First-principles data

crystal & space group & experiment & method & result \\
\hline
Ba3SnS4 & Pm-3m & - & r2SCAN + SOC & valence spin splitting 0.00 meV; valence spin splitting coefficient α 0.00 eV Å; conduction split off energy 0.45 eV; conduction spin splitting 0.00 meV; conduction spin splitting coefficient α 0.00 eV Å \\
F6 Li2 W1 & P4$_{2}$/mnm & - & r2SCAN+U shifted to the HSE06 gap & refractive index at 589 nm (across c) 1.58; refractive index at 589 nm (along c) 1.61 \\
CrFePt2 & I-4m2 & - & DFT-r2SCAN & mean interband ε2 from 800 to 2500 nm 40 \\
Be2 Cl8 Cs3 Na1 & P-3m1 & - & r2SCAN+rVV10 shifted to the HSE06 gap & onset of direct absorption at 1 per μm 7.08 eV; calculated onset above band gap 0.20 eV; onset of direct absorption at 10 per μm 7.84 eV; direct absorption at 589 nm 0.00 per μm; efficiency of an ideal solar cell 0.5 μm thick by direct absorption 0.0 % \\
indium(III) fluoride & Pnma & InF3 (R-3c): formation enthalpy = -1189.9 kJ/mol (298 K) & DFT-r2SCAN & energy of formation -2.80 eV/atom \\
Hg1 K2 O2 & I4/mmm & - & DFT-r2SCAN & mean electron mass 1.00 m_e \\
Ga3 Ru1 Sc4 & Pmm2 & - & DFT-r2SCAN & mean Bader charge (Sc) 1.46 e; mean Bader charge (Ru) -1.96 e; mean Bader charge (Ga) -1.29 e \\
I5 Li2 Mn1 & Cm & - & r2SCAN+U+rVV10 & electrons per atom (filled shells, Mn 3d) 5.3; band centre from the valence band top (filled shells, Mn 3d) -4.08 eV; electrons per atom (filled shells, I 5p) 5.5; band centre from the valence band top (filled shells, I 5p) -1.62 eV \\
In1 Ir1 Pd1 Sc1 & F-43m & - & DFT-r2SCAN & plasma frequency 5.51 eV; rms Fermi velocity 6.52 ×10⁵ m/s; resistivity times mean free path 10.7 ×10⁻¹⁶ Ω m² \\
Cr1 Fe2 & I4/mmm & - & DFT-r2SCAN & plasma frequency 4.01 eV; rms Fermi velocity 3.02 ×10⁵ m/s; resistivity times mean free path 10.4 ×10⁻¹⁶ Ω m²; lowest plasma frequency 3.59 eV; highest plasma frequency 4.21 eV; resistivity times mean free path along best axis 9.15 ×10⁻¹⁶ Ω m² \\
C$_{12}$H$_{8}$O$_{4}$N$_{2}$ & P-1 & - & r2SCAN+rVV10 & hole mass (at 3° from [1−10]) 2.2 m_e; hole mass (at 34° from [11−1]) 21 m_e; hole mass (at 14° from [111]) 30 m_e \\
F7 Ge1 Y1 & P2$_{1}$ & - & DFT-r2SCAN & field gradient Vzz (Y) -5.53 ×10²¹ V/m²; field gradient's asymmetry (Y) 0.84; field gradient Vzz (Ge) 1.37 ×10²¹ V/m²; field gradient's asymmetry (Ge) 0.86; quadrupole coupling size (Ge) 6.49 MHz; highest NQR line (Ge) 1.01 MHz \\
SrCa2ScSe4 & P2/m & - & r2SCAN+rVV10 & volume 25.2 Å³/atom \\
Ca1 La5 S6 & C2/m & - & r2SCAN+rVV10 & elastic constant (C11) 139 GPa; elastic constant (C12) 44.6 GPa; elastic constant (C13) 64.5 GPa; elastic constant (C22) 139 GPa; elastic constant (C23) 64.9 GPa; elastic constant (C33) 119 GPa \\
Ag1 Al1 Cu1 F6 & P-31c & - & DFT-HSE06 & calculated band gap 3.25 eV \\
Co1 Ir1 Sb2 Ti2 & Pm & - & DFT-HSE06 & calculated band gap 1.27 eV \\